{"formula": "La2SnPbO2", "sg": "P4mm", "xc": "HSE06 hybrid DFT", "enthalpy of mixing ΔH_mix from the P4/nmm end members LaSnO and LaPbO [meV/atom]": 2.440}